We ran MACE-MPA-0 (machine-learned potential) on ScHfIrPd [F-43m] and found that its Voigt–Reuss–Hill shear modulus is 35.36 GPa, its VRH Young's modulus is 98.65 GPa, its elastic stiffness constant C11 is 181.8 GPa, its elastic stiffness constant C12 is 143.7 GPa, its elastic stiffness constant C44 is 53.49 GPa and its ν_VRH is 0.395. When AgCoPd₂As₂ [P-4m2] is calculated with r²SCAN, the volume is 15.7 Å³ per atom. When CoPt₂Al₄ [R-3m] (+2.4% biaxial strain in the (0001) plane) is calculated with PBEsol, the volume is 15.0 Å³ per atom. When Sr₂Ca₂As₂S [I4/mmm] is calculated with LDA (VWN), the reciprocal of the direction-averaged inverse hole effective mass is 0.277 m_e. We ran r2SCAN+D3(BJ) on Hf₂SnPtSe₈ [P2/m] (+1.2% uniaxial strain along [100]) and found that its longest Se–neighbour distance in the first coordination sphere is 2.722 Å and its mean transverse strain ε_trans is -0.408 %. When Zr2WV3 [R-3m] is calculated with PET-OMat-S (machine-learned potential), the E_form is -0.03 eV per atom. When ZrMn2O6 [P-31m] (at 7.5 GPa) is calculated with r2SCAN0 (remark: not the ground state), the largest on-site spin moment is 2.908 Bohr magnetons. We ran AM05 on Rb₄AuCl₃ [Pm-3m] and found that its volume is 38.6 Å³ per atom.